{"compound": "SnPt₂Mg₂Sb", "space_group": "R3m", "method": "DFT (r2SCAN)", "net moment [μB/atom]": 0.00}
{"compound": "ThLaN₂Cl", "space_group": "P3m1", "method": "DFT (r2SCAN)", "net moment [μB/atom]": 0.00}
{"compound": "TaScS₄", "space_group": "P2", "method": "r2SCAN+rVV10", "net moment [μB/atom]": 0.00}
{"compound": "cubic Laves phase Zn₂Hf", "method": "DFT (PBEsol)", "net moment [μB/atom]": 0.20}
{"compound": "HfZnCu₂Te₄", "space_group": "P4̄2m", "method": "DFT (PBE)", "net moment [μB/atom]": 0.00}
{"compound": "IrCaRbH₆", "space_group": "F4̄3m", "method": "DFT (r2SCAN)", "net moment [μB/atom]": 0.00}
{"compound": "VMnTl₂Cl₆", "space_group": "Fm3̄m", "method": "r2SCAN+U+rVV10", "net moment [μB/atom]": 0.80}
{"compound": "LiMoN2", "space_group": "R3m", "method": "DFT (r2SCAN)", "remark": "the magnetic order is undecided", "net moment [μB/atom]": 0.07}
{"compound": "Hg₂CaSr", "space_group": "Fm3̄m", "method": "DFT (r2SCAN)", "net moment [μB/atom]": 0.00}
{"compound": "Cu₃PS₄", "space_group": "I4̄2m", "method": "DFT (r2SCAN)", "net moment [μB/atom]": 0.00}
{"compound": "GaLiH₄", "space_group": "I4₁/a", "method": "r2SCAN+rVV10", "net moment [μB/atom]": 0.00}
{"compound": "Tl₂YO", "space_group": "P4/nmm", "method": "DFT (r2SCAN)", "net moment [μB/atom]": 0.00}
{"compound": "B₂SO₆", "space_group": "Fdd2", "method": "r2SCAN+rVV10", "net moment [μB/atom]": 0.00}
{"compound": "HfNa₂F₆", "space_group": "P3̄1m", "method": "PBE0", "net moment [μB/atom]": 0.00}
{"compound": "AuZr₂", "space_group": "I4/mmm", "method": "DFT (r2SCAN)", "net moment [μB/atom]": 0.00}
{"compound": "ferroelectric orthorhombic HfO₂", "method": "hybrid DFT (HSE06)", "net moment [μB/atom]": 0.00}